At the HSE06@PBE level, orthorhombic boron nitride (Fmm2, No. 42) shows a calculated bandgap energy of 4.6 eV. In experiments on BN (hexagonal, P63/mmc), the band gap is 5.97 eV (single crystal).
At the PBE level, the (100) surface of orthorhombic AgCuNiSn (Pmn2_1, No. 31) (film thickness 8.7 Å) shows a calculated bandgap energy of 0.0 eV.